Computed values

Task: estimate the HLE16 result for 3R-AgAlO2 (+0.75% uniaxial strain along [11-20]).
Answer: median of the optical transition energies 6.645 eV

Task: estimate the PBEsol result for Cu1 Lu1 O3 (space group Pbcm, orthorhombic).
Answer: median of the optical transition energies 2.319 eV

Task: estimate the PBEsol result for ZnO2 (space group Pa-3) (+3% uniaxial strain along [110], other dimensions held).
Answer: median of the optical transition energies 8.869 eV, strain-induced change in total energy 6.046 meV atom⁻¹ and uniaxial stress (+ tensile, − compressive) 6.909 GPa

Task: estimate the r²SCAN+rVV10 result for Hf1 S3 Se5 Sn3 (space group P3m1, trigonal).
Answer: median of the optical transition energies 4.905 eV

Task: estimate the r2SCAN result for C4 Hf1 Si2 Zr1 (space group P3m1, trigonal) (+4.5% biaxial strain in the (0001) plane).
Answer: median of the optical transition energies 4.714 eV, strain-induced change in total energy 49.56 meV atom⁻¹ and mean in-plane stress σ_∥ (positive = tensile) 12.49 GPa

Q: What does PBEsol give for kappa-Al2O3?
A: The median of the optical transition energies is 12.43 eV.

Q: What does rev-vdW-DF2 give for B1 H5 I1 N1 (space group Cmc21, orthorhombic)?
A: The median of the optical transition energies is 7.573 eV.

Q: What does PBEsol+D3(BJ) give for SiH4 (space group C2/c)?
A: The median of the optical transition energies is 7.718 eV.

Q: What does mBJ give for AgGaO2 (space group Pna21)?
A: The median of the optical transition energies is 10.07 eV.

Q: What does r²SCAN+rVV10 give for Pb1 S1 (space group Cmcm, orthorhombic) (at 4 GPa)?
A: The median of the optical transition energies is 3.496 eV.

Q: What does r²SCAN+D3(BJ) give for TiSeS4 (space group P2/m) (-1.2% biaxial strain in the (100) plane)?
A: The median of the optical transition energies is 2.428 eV, the strain-induced change in total energy is 3.456 meV atom⁻¹ and the mean in-plane stress σ_∥ (positive = tensile) is -2.168 GPa.

Task: estimate the r2SCAN result for C2 Ca1 Ge1 O6 (space group R-3, rhombohedral) (on the lattice of CaSnC2O6).
Answer: median of the optical transition energies 7.635 eV

Q: What does vdW-DF-cx give for Pb2CuInO3S (space group P4/nmm)?
A: The median of the optical transition energies is 3.852 eV.

Q: What does HSE06+BSE give for As2 Cd1 (space group I4122, tetragonal) (+2% biaxial strain in the (110) plane)?
A: The median of the optical transition energies is 3.142 eV.

Task: estimate the PBEsol result for LiBi2NbO6 (space group R3) (R3 order with 71% unlike pairs) (remark: doubtful: a label or description may not fit the structure that was computed).
Answer: median of the optical transition energies 5.753 eV

Task: estimate the r2SCAN result for MgGeF6 (space group P-31c).
Answer: median of the optical transition energies 16.12 eV